Computed values

Task: estimate the DFT-r2SCAN result for Mg₂CdZn₂O₅ (Imm2).
Answer: cell volume per atom 12.6 A^3/atom